Calculated properties

* tetragonal Y2Ge2O7: DFT-r2SCAN lattice mismatch strain on Si(001) (best symmetry-preserving match) 13.0 %, smallest commensurate supercell area on Si(001) with at most 2% strain 193 Å², in-plane strain for the best simple symmetry-conserving match to the silicon (001) substrate 13.0 %, ε_misfit on Si(001) (best simple lattice match) 13.0 %